DFT results

Formula	System	Functional	Remark	Result
one F atom replacing one Si atom 2.5 Å under the Si-terminated (112) face of MoSi2 in its tetragonal form	-	BEEF-vdW on rescaled rev-vdW-DF2 geometries	the same calculation in rev-vdW-DF2 missed its lab check on pure metals	F_Si defect formation energy with chemical potentials fixed by gas-phase HF minus ½ H2 for F and the elemental solid for Si 3.37 eV; E_segr from a like site at 4.4 Å depth to this site (negative if exothermic) -0.18 eV
Ag in place of one Al atom 1.1 Å below the Al-terminated Al3Ta(110) surface	-	rev-vdW-DF2	this method missed its lab check on pure metals	formation energy of substitutional Ag on the Al site (referenced to the elemental solids) 1.01 eV; E_segr from a like site at 4.0 Å depth to this site (negative if exothermic) -0.26 eV
Al-terminated RuAl(100) surface with one Al atom at 2.8 Å depth replaced by Ge	-	RPBE on rescaled rev-vdW-DF2 geometries	the same calculation in rev-vdW-DF2 missed its lab check on pure metals	formation energy of substitutional Ge on the Al site (referenced to the elemental solids) 0.72 eV; E_segr from a like site at 5.8 Å depth to this site (negative if exothermic) 0.16 eV
Ti substituting for one Co atom at a depth of 4.1 Å in Al/Co-terminated CoAl(110)	-	r2SCAN+rVV10 on rescaled rev-vdW-DF2 geometries	the same calculation in rev-vdW-DF2 missed its lab check on pure metals; the slab may have a lower magnetic state	Ti_Co defect formation energy (μ_Ti from solid Ti, μ_Co from ferromagnetic bulk Co) 1.81 eV
TiSi(210) slab with one As atom substituted at the Si site 5.0 Å below its Si/Ti-terminated surface	axes b < c < a	rev-vdW-DF2	this method missed its lab check on pure metals	As-on-Si defect formation energy E_f (chemical potentials: gas-phase AsH3 − 3/2 H2 for As, elemental solid for Si) -0.58 eV
Ti(0001) slab with a single Pt-for-Ti substitution at 4.5 Å depth	-	rev-vdW-DF2	this method missed its lab check on pure metals; magnetic, but relaxed without spin	formation energy of substitutional Pt on the Ti site (referenced to the elemental solids) -1.88 eV
Cu(100) slab with a single Mg-for-Cu substitution at 5.4 Å depth	-	RPBE on rescaled rev-vdW-DF2 geometries	the same calculation in rev-vdW-DF2 missed its lab check on pure metals	formation energy of substitutional Mg on the Cu site (referenced to the elemental solids) -0.13 eV
Ga substituting for one Si atom at a depth of 4.4 Å in Co/Si-terminated CoSi(100)	-	r2SCAN+rVV10 on rescaled rev-vdW-DF2 geometries	the same calculation in rev-vdW-DF2 missed its lab check on pure metals; the slab may have a lower magnetic state; the clean slab may be magnetic	Ga-on-Si defect formation energy E_f (chemical potentials: gas-phase GaH3 − 3/2 H2 for Ga, elemental solid for Si) -0.78 eV
single substitutional B impurity in the surface plane of Rh(111)	B relaxes off the site	BEEF-vdW on rescaled rev-vdW-DF2 geometries	the same calculation in rev-vdW-DF2 missed its lab check on pure metals	B-on-Rh defect formation energy E_f (chemical potentials: gas-phase BH3 − 3/2 H2 for B, elemental solid for Rh) -0.47 eV; E_segr from a like site at 4.3 Å depth to this site (negative if exothermic) -0.81 eV
Ga in place of one Pd atom 4.5 Å below the Pd(111) surface	-	rev-vdW-DF2	this method missed its lab check on pure metals	Ga-on-Pd defect formation energy E_f (chemical potentials: gas-phase GaH3 − 3/2 H2 for Ga, elemental solid for Pd) -3.57 eV
S substituting for one Al atom at a depth of 2.3 Å in Al-terminated θ-CuAl2(001)	S relaxes off the site	r2SCAN+rVV10 on rescaled rev-vdW-DF2 geometries	the same calculation in rev-vdW-DF2 missed its lab check on pure metals; metastable, as the impurity lies over 1 eV lower away from the site	substitutional formation energy E_f (μ_S from gaseous H2S minus H2, μ_Al from bulk solid Al) 0.81 eV; E_segr from a like site at 4.7 Å depth to this site (negative if exothermic) 0.10 eV
Ru in place of one Ni atom in the top plane of the ferromagnetic Ni(100) surface	-	r2SCAN+rVV10 on rescaled rev-vdW-DF2 geometries	the same calculation in rev-vdW-DF2 missed its lab check on pure metals	Ru_Ni defect formation energy (μ_Ru from solid Ru, μ_Ni from ferromagnetic bulk Ni) 0.46 eV; E_segr from a like site at 5.2 Å depth to this site (negative if exothermic) 0.03 eV
Ru in place of one N atom 4.8 Å below the N-terminated ε-TaN(10-11) surface	Ru relaxes off the site	RPBE on rescaled rev-vdW-DF2 geometries	the same calculation in rev-vdW-DF2 missed its lab check on pure metals	substitution energy (Ru taken from solid Ru, N returned to gaseous NH3 minus 3/2 H2) 6.08 eV
O in place of one Co atom in the top plane of the ferromagnetic Co(0001) surface	O relaxes off the site	BEEF-vdW on rescaled rev-vdW-DF2 geometries	the same calculation in rev-vdW-DF2 missed its lab check on pure metals; metastable, as the impurity lies lower away from the site	energy of substituting oxygen from gaseous H2O less H2 for cobalt, with the removed atom going to ferromagnetic solid cobalt 1.22 eV; E_segr from a like site at 4.0 Å depth to this site (negative if exothermic) -1.94 eV
substitutional F at the Mo site 2.4 Å below the Si-terminated Mo3Si(110) surface	-	RPBE on rescaled rev-vdW-DF2 geometries	the same calculation in rev-vdW-DF2 missed its lab check on pure metals	F_Mo defect formation energy with chemical potentials fixed by gas-phase HF minus ½ H2 for F and the elemental solid for Mo 3.55 eV; E_segr from a like site at 4.1 Å depth to this site (negative if exothermic) -0.18 eV
Mo in place of one Si atom 2.1 Å below the Sc-terminated ScSi(010) surface	axes c < a < b, Mo relaxes off the site	r2SCAN+rVV10 on rescaled rev-vdW-DF2 geometries	the same calculation in rev-vdW-DF2 missed its lab check on pure metals; a host atom moved far off its site	formation energy of substitutional Mo on the Si site (referenced to the elemental solids) 2.85 eV; E_segr from a like site at 5.4 Å depth to this site (negative if exothermic) -0.62 eV
Sb in place of one Ru atom 4.2 Å below the Ru/Si-terminated CsCl-type RuSi(110) surface	-	BEEF-vdW on rescaled rev-vdW-DF2 geometries	the same calculation in rev-vdW-DF2 missed its lab check on pure metals	Sb-on-Ru defect formation energy E_f (chemical potentials: gas-phase SbH3 − 3/2 H2 for Sb, elemental solid for Ru) 4.19 eV
Ti_W defect 5.1 Å beneath the Si-terminated surface of tetragonal WSi2(112)	-	RPBE on rescaled rev-vdW-DF2 geometries	the same calculation in rev-vdW-DF2 missed its lab check on pure metals	formation energy of substitutional Ti on the W site (referenced to the elemental solids) -0.27 eV
Ru in place of one Si atom 3.8 Å below the Co/Si-terminated CoSi2(110) surface	-	rev-vdW-DF2	this method missed its lab check on pure metals	formation energy of substitutional Ru on the Si site (referenced to the elemental solids) 0.85 eV
single substitutional S impurity in the surface plane of W(110)	S relaxes off the site	rev-vdW-DF2	this method missed its lab check on pure metals; metastable, as the impurity lies lower away from the site	substitutional formation energy E_f (μ_S from gaseous H2S minus H2, μ_W from bulk solid W) -1.58 eV; E_segr from a like site at 4.4 Å depth to this site (negative if exothermic) -3.66 eV
S replacing one Ni atom at a depth of 4.4 Å in Ni-terminated δ-Ni2Si(100)	axes b < a < c	rev-vdW-DF2	this method missed its lab check on pure metals; the clean slab may be magnetic	energy of substituting sulfur from gaseous H2S less H2 for nickel, with the removed atom going to ferromagnetic solid nickel 2.72 eV
substitutional Pt at a top-layer Si site of Ni/Si-terminated NiSi(010)	axes b < a < c	RPBE on rescaled rev-vdW-DF2 geometries	the same calculation in rev-vdW-DF2 missed its lab check on pure metals	formation energy of substitutional Pt on the Si site (referenced to the elemental solids) 0.31 eV; E_segr from a like site at 5.0 Å depth to this site (negative if exothermic) -1.07 eV
I substituting for one Al atom in the outermost atomic layer of Al-terminated Al3Ti(110)	I relaxes off the site	BEEF-vdW on rescaled rev-vdW-DF2 geometries	the same calculation in rev-vdW-DF2 missed its lab check on pure metals	I_Al defect formation energy with chemical potentials fixed by gas-phase HI minus ½ H2 for I and the elemental solid for Al -0.54 eV; E_segr from a like site at 5.4 Å depth to this site (negative if exothermic) -2.72 eV
Rh in place of one Ir atom 2.2 Å below the Ir(111) surface	-	RPBE on rescaled rev-vdW-DF2 geometries	the same calculation in rev-vdW-DF2 missed its lab check on pure metals	formation energy of substitutional Rh on the Ir site (referenced to the elemental solids) -0.12 eV; E_segr from a like site at 4.4 Å depth to this site (negative if exothermic) -0.04 eV
Br in place of one Nb atom 0.7 Å below the Si-terminated NbSi2(10-12) surface	Br relaxes off the site	rev-vdW-DF2	this method missed its lab check on pure metals; a host atom moved far off its site	Br_Nb defect formation energy with chemical potentials fixed by gas-phase HBr minus ½ H2 for Br and the elemental solid for Nb 0.70 eV
Ti in place of one Mo atom 4.6 Å below the Mo(100) surface	-	rev-vdW-DF2	this method missed its lab check on pure metals	formation energy of substitutional Ti on the Mo site (referenced to the elemental solids) -0.57 eV
Rh on Ta's site in amorphous Ta4N5	mean over sites	PBEsol on r2SCAN geometries	not checked against measurements; a learned potential made the glass	energy of substitution with Rh and Ta chemical potentials taken from the bulk elements 2.09 eV
O in place of one Rh atom 4.3 Å below the Al/Rh-terminated RhAl(110) surface	O relaxes off the site	rev-vdW-DF2	this method missed its lab check on pure metals; run without spin, though it may be magnetic	substitutional formation energy E_f (μ_O from gaseous H2O minus H2, μ_Rh from bulk solid Rh) 2.69 eV
substitutional In on the Ta site in amorphous Ta36Si14N50	mean over sites	RPBE on r2SCAN geometries	not checked against measurements; a learned potential made the glass; only 1 site gave a value	energy of substitution with In and Ta chemical potentials taken from the bulk elements 2.60 eV
Ga in place of one Sc atom 2.6 Å below the Al/Sc-terminated Al3Sc(111) surface	-	r2SCAN+rVV10 on rescaled rev-vdW-DF2 geometries	the same calculation in rev-vdW-DF2 missed its lab check on pure metals	Ga-on-Sc defect formation energy E_f (chemical potentials: gas-phase GaH3 − 3/2 H2 for Ga, elemental solid for Sc) 0.99 eV; E_segr from a like site at 4.9 Å depth to this site (negative if exothermic) -0.52 eV
Sn_Rh in RhSi(011) (structure type MnP, Si termination, depth 0.8 Å)	axes b < a < c, Sn relaxes off the site	BEEF-vdW on rescaled rev-vdW-DF2 geometries	the same calculation in rev-vdW-DF2 missed its lab check on pure metals	formation energy of substitutional Sn on the Rh site (relative to bulk solid α-Sn and Rh) 1.47 eV
substitutional Al at the Zr site 4.6 Å below the Si-terminated ZrSi2(021) surface	axes c < a < b	r2SCAN+rVV10 on rescaled rev-vdW-DF2 geometries	the same calculation in rev-vdW-DF2 missed its lab check on pure metals; metastable, as a structure with a displaced host atom lies lower	formation energy of substitutional Al on the Zr site (referenced to the elemental solids) 4.12 eV